First-principles data

Calculations on Mn₁₅Co₄Ga [P4/mmm, tetragonal] with DFT-r2SCAN yield a log moment slope with log volume of 0.73 and a hydrostatic bulk modulus of 100 GPa.
With DFT-r2SCAN, we obtain for Zr₃Ag₄ [I4/mmm, tetragonal] a log moment slope with log volume of 0.72 and a hydrostatic bulk modulus of 117 GPa.
Calculations on VFe₂Zn [Fm3̄m, cubic] with DFT-r2SCAN yield a log moment slope with log volume of 1.22 and a hydrostatic bulk modulus of 130 GPa.
With DFT-r2SCAN, we obtain for Ca₂CoIr₃Ga₄ [P4̄m2, tetragonal] a log moment slope with log volume of 1.65 and a hydrostatic bulk modulus of 113 GPa.
With DFT-r2SCAN, we obtain for FePS [Pmn21] a log moment slope with log volume of 1.39 and a hydrostatic bulk modulus of 146 GPa.
Calculations on Ba₄AsSe₃ [Pm3̄m, cubic] with r2SCAN+rVV10 yield a log moment slope with log volume of 0.03 and a hydrostatic bulk modulus of 38.8 GPa.
With r2SCAN+rVV10, we obtain for Rb₂IrBr₂Cl₄ [I4/mmm, tetragonal] a log moment slope with log volume of 0.08 and a hydrostatic bulk modulus of 20.3 GPa.
With DFT-r2SCAN, we obtain for rhombohedral Y₂Co₁₇ a log moment slope with log volume of 0.63 and a hydrostatic bulk modulus of 157 GPa.